C10H8CdClN3S (space group P-1, no. 2)
functional: r²SCAN+rVV10
C24: 5.5 GPa
C25: 2.3 GPa
C26: 2.7 GPa
C34: -0.3 GPa
C35: -0.1 GPa
C36: 0.4 GPa

FeRhCu2 (space group I-4m2, no. 119)
functional: r2SCAN meta-GGA
C11: 237 GPa
C12: 150 GPa
C13: 169 GPa
C33: 242 GPa
C44: 104 GPa
C66: 109 GPa

BaNiGa (space group C2/m, no. 12)
functional: r²SCAN+rVV10
C46: 2.8 GPa

Fe5Co2 (space group C2/m, no. 12)
functional: r2SCAN meta-GGA
C11: 283 GPa
C12: 155 GPa
C13: 118 GPa
C22: 293 GPa
C23: 148 GPa
C33: 312 GPa

Mn2NbV3O12 (space group P1)
functional: r²SCAN+U
C44: 46.3 GPa
C55: 57.7 GPa
C66: 51.3 GPa
C14: -5.2 GPa
C15: 15.8 GPa
C16: 1.6 GPa

SrCu5P2 (space group Immm, no. 71)
functional: r2SCAN meta-GGA
C44: 22.7 GPa
C55: 56.7 GPa
C66: 56.1 GPa

Sc5Al2Sn (space group I4/mcm)
functional: r2SCAN meta-GGA
C11: 154 GPa
C12: 22.6 GPa
C13: 55.6 GPa
C33: 83.9 GPa
C44: 62.9 GPa
C66: 42.1 GPa

Ag9Si2O8(NO3) (space group P1, no. 1)
functional: r2SCAN meta-GGA
C45: -3.2 GPa
C46: -1.1 GPa
C56: 2.0 GPa

KAgHfS3 (space group P21/m, no. 11)
functional: r2SCAN meta-GGA
C46: 6.0 GPa

CaYNi2In4 (space group Amm2, no. 38)
functional: r2SCAN meta-GGA
C11: 120 GPa
C12: 71.3 GPa
C13: 49.1 GPa
C22: 128 GPa
C23: 50.9 GPa
C33: 107 GPa

BaRh2Al5 (space group Immm, no. 71)
functional: r2SCAN meta-GGA
C11: 105 GPa
C12: 41.7 GPa
C13: -7.3 GPa
C22: 154 GPa
C23: 40.3 GPa
C33: 65.6 GPa

KHTeOF4 (space group P21, no. 4)
functional: r2SCAN meta-GGA
C46: -0.9 GPa

PdGeTeS2 (space group C2/m)
functional: r²SCAN+rVV10
C11: 35.6 GPa
C12: 12.4 GPa
C13: 11.4 GPa
C22: 114 GPa
C23: 21.0 GPa
C33: 35.6 GPa

Pd4SnSb3 (space group Imm2, no. 44)
functional: r2SCAN meta-GGA
C44: 52.5 GPa
C55: 20.3 GPa
C66: 51.5 GPa

Gd2Cu2Cd (space group P4/mbm, no. 127)
functional: r2SCAN meta-GGA
C11: 98.1 GPa
C12: 55.7 GPa
C13: 60.7 GPa
C33: 84.2 GPa
C44: 39.6 GPa
C66: 32.8 GPa

SrNiHfS3 (space group P21/m)
functional: r2SCAN meta-GGA
C46: 0.8 GPa

TaCrSi4 (space group C2/m, no. 12)
functional: r2SCAN meta-GGA
C46: 4.4 GPa

Pt6ZnSn (space group P4/mmm, no. 123)
functional: r2SCAN meta-GGA
C11: 305 GPa
C12: 192 GPa
C13: 189 GPa
C33: 297 GPa
C44: 87.6 GPa
C66: 90.4 GPa

Nd4Rh4Ge3 (space group C2/c, no. 15)
functional: r2SCAN meta-GGA
C44: 47.8 GPa
C55: 46.6 GPa
C66: 38.8 GPa
C15: -8.6 GPa
C25: 14.0 GPa
C35: 1.8 GPa

ErCr6Ge6 (space group Amm2, no. 38)
functional: r2SCAN meta-GGA
C44: 81.7 GPa
C55: 87.6 GPa
C66: 87.2 GPa

Ag5SbO5 (space group C2/m, no. 12)
functional: r2SCAN meta-GGA
remark: elastically unstable
C11: 136 GPa
C12: 102 GPa
C13: 51.2 GPa
C22: 192 GPa
C23: 89.4 GPa
C33: 170 GPa

Ag2InAl (space group Pmm2)
functional: r2SCAN meta-GGA
C11: 86.1 GPa
C12: 74.7 GPa
C13: 63.5 GPa
C22: 105 GPa
C23: 72.2 GPa
C33: 162 GPa

Ti5Te4 (space group I4/m, no. 87)
functional: r2SCAN meta-GGA
C16: -2.1 GPa

CaPt3Si2 (space group C2/m)
functional: r2SCAN meta-GGA
C11: 198 GPa
C12: 135 GPa
C13: 119 GPa
C22: 227 GPa
C23: 85.4 GPa
C33: 188 GPa

Ti3InN (space group C2/m, no. 12)
functional: r2SCAN meta-GGA
C46: 1.1 GPa

Hf4Mn3Rh (space group P2/m, no. 10)
functional: r2SCAN meta-GGA
C11: 164 GPa
C12: 89.0 GPa
C13: 55.8 GPa
C22: 181 GPa
C23: 91.0 GPa
C33: 186 GPa

Mg2HfS4 (space group P4122)
functional: r2SCAN meta-GGA
C11: 118 GPa
C12: 38.9 GPa
C13: 61.4 GPa
C33: 93.1 GPa
C44: 40.2 GPa
C66: 17.6 GPa

kyanite (Al2SiO5)
functional: r2SCAN meta-GGA
C45: -4.8 GPa
C46: -6.3 GPa
C56: 24.6 GPa

CaMg6Zn6 (space group P6/mmm, no. 191)
functional: r2SCAN meta-GGA
C11: 105 GPa
C12: 37.9 GPa
C13: 23.5 GPa
C33: 115 GPa
C44: 32.5 GPa

C6H15NO4 (space group P-3, no. 147)
functional: r²SCAN+rVV10
C11: 36.3 GPa
C12: 10.4 GPa
C13: 9.0 GPa
C33: 32.8 GPa
C44: 9.9 GPa
C14: -2.1 GPa

Y8CP3Te4 (space group R-3m, no. 166)
functional: r²SCAN+rVV10
C11: 152 GPa
C12: 38.7 GPa
C13: 52.8 GPa
C33: 141 GPa
C44: 64.1 GPa
C14: -18.5 GPa

C24H28B2CaN16O2 (space group P-1, no. 2)
functional: r²SCAN+rVV10
C44: 8.2 GPa
C55: 7.7 GPa
C66: 10.4 GPa
C14: -3.0 GPa
C15: 0.4 GPa
C16: 3.1 GPa